Computed values

Fm-3m Ac(100) on R-3m Ba3P2O8(0001) was studied in r2SCAN+rVV10, where its shortest distance across equals 2.88 Å and its interface dipole equals 2.63 eV.
Within r2SCAN+rVV10, AgScSe2(10-10) [P-3m1] grown on TeO2(110) [P41212], coincidence cell 3 is found to have a work of separation of 1.13 J/m², a shortest distance across of 1.96 Å and an interface dipole of 1.49 eV.
Within r2SCAN+rVV10, Ag3Sn(001) [Pmmn] grown on TeO2(101) [P41212] (remark: this method failed a lab check: work of separation) is found to have a work of separation of 0.532 J/m².
V2GaC(0001) [P63/mmc] grown on Al(111) [Fm-3m] was studied in r2SCAN+rVV10, where its work of separation equals 3.97 J/m², its shortest distance across equals 2.50 Å and its contact potential equals 0.727 eV.
Within r2SCAN+rVV10, RuO2(110) [P42/mnm] grown on Au(100) [Fm-3m] is found to have a work of separation of 1.38 J/m², a shortest distance across of 2.05 Å and a contact potential of 0.388 eV.
Within r2SCAN+rVV10, WC(11-20) [P-6m2] grown on Zr3GeO8(101) [I-42m] (remark: this method failed a lab check: work of separation) is found to have a work of separation of 2.27 J/m².
ZrO2(100) [P42/nmc] grown on RuTe2(110) [Pa-3] was studied in r2SCAN+rVV10, where its work of separation equals 0.791 J/m², its shortest distance across equals 2.12 Å and its interface dipole equals -1.05 eV.
Ru(10-11) [P63/mmc] grown on HfSi(210) [Pnma] was studied in r2SCAN+rVV10, where its work of separation equals 5.07 J/m², its shortest distance across equals 2.38 Å and its contact potential equals 0.834 eV.
the interface between Zn(0001) and olivine-structured BeAl2O4(100) was studied in r2SCAN+rVV10, where its spacing equals 1.96 Å.
Au(110) [Fm-3m] grown on Ba2MgWO6(110) [Fm-3m], coincidence cell 3 was studied in r2SCAN+rVV10, where its shortest distance across equals 2.13 Å and its interface dipole equals 0.571 eV.
I4/mcm Mo5Si3(100) on P-3m1 MgI2(0001) was studied in r2SCAN+rVV10 (remark: this method failed a lab check: work of separation), where its work of separation equals 0.519 J/m².
LaInO3(110) [Pnma] grown on Al4C3(0001) [R-3m] was studied in r2SCAN+rVV10, where its work of separation equals 1.17 J/m², its shortest distance across equals 1.84 Å and its interface dipole equals -1.14 eV.